Simulation summary

Within DFT-PBEsol, Ga3Pt2 (P-3m1) is found to have a lowest optical phonon at the zone centre (negative if imaginary) of 85.39 cm⁻¹.